First-principles data

1. a parallel bilayer of GaSe midway between AbbA BccB and AbbA CaaC stacking, at -4% biaxial strain, sites lettered from the bottom, anions in capitals: optB86b-vdW (remark: not checked against measurements; sensitive to the choice of valence shells) E_rel (reference: AbbA BccB stacking) 11.66 meV per unit cell, van der Waals gap (distance between facing atomic planes) 3.383 Å
2. parallel bilayer of GaSe-type AlTe in AbbA AbbA stacking, sites lettered from the bottom, anions in capitals: DFT-LDA (remark: not checked against measurements) E_rel (reference: AbbA BccB stacking) 71.05 meV per unit cell, van der Waals gap (distance between facing atomic planes) 4.178 Å
3. parallel-aligned GaS homobilayer halfway along the AbbA BccB to AbbA CaaC switching pathway, at +4% biaxial strain, sites lettered from the bottom, anions in capitals: r²SCAN+rVV10 (remark: not checked against measurements) E_rel (reference: AbbA BccB stacking) 16.92 meV per unit cell, van der Waals gap (distance between facing atomic planes) 3.249 Å
4. parallel bilayer of GaSe-type AlS with its upper layer shifted 5/12 of the cell's long diagonal from AbbA AbbA stacking, sites lettered from the bottom, anions in capitals, AbbA BccB is at 1/3: r²SCAN+rVV10 (remark: not checked against measurements) E_rel (reference: AbbA BccB stacking) 6.43 meV per unit cell, van der Waals gap (distance between facing atomic planes) 3.312 Å, ΔV (top vacuum − bottom vacuum) 7.5 mV